Task: estimate the PBEsol result for rhombohedral PbRb2Se2O8 [#166].
Answer: electron band mass 0.61 m₀

Q: What does r2SCAN give for hexagonal CsScO2 (cesium scandium oxide) [#194]?
A: The electron band mass is 0.44 m₀.